First-principles data

HSE06 on r²SCAN geometries gives an O atom (bonded to 1 In and 2 Ga; 2.56 Å from the defect) at interstitial H (charge -1; as H on metal; nearest metals In at 1.9 Å, Zn at 1.9 Å, In at 2.3 Å, Ga at 3.1 Å and In at 3.3 Å) in a-InGaZnO4 at a low density of 4.75 g/cm³ (remark: such values missed their lab check; a learned potential made the glass; usually not the lowest form at this charge; includes a lasting rearrangement of the glass) a ¹⁷O quadrupole coupling C_Q (eQV_zz/h) of 5.45 MHz.